Calculated properties

Task: estimate the r²SCAN result for magnesium interstitial in amorphous W<sub>39</sub>Si<sub>23</sub>N<sub>38</sub> (seeded in the largest open-volume sites and relaxed, site-averaged) (remark: a learned potential made the glass).
Answer: QTAIM charge of Mg at the equilibrium position 1.68 e, volume enclosed by the zero-flux surfaces around Mg at its equilibrium site 5.6 Å^3, atomic magnetic moment of Mg at a local energy minimum 0 Bohr magnetons and minimum interatomic distance to Mg at its resting site 2.03 Å

Task: estimate the r²SCAN result for vacancy-assisted Mg migration in orthorhombic titanium monosilicide (Pnma) (on the Si site, paired with a V_Si, axes b < c < a).
Answer: q<sub>Bader</sub>(Mg) at the transition state 1.60 e, Mg magnetic moment at the saddle point 0.01 Bohr magnetons, transition-state relaxation volume 8.7 Å^3, shortest Mg-Si interatomic distance at the saddle point 2.54 Å and shortest Mg-Ti interatomic distance at the saddle point 2.92 Å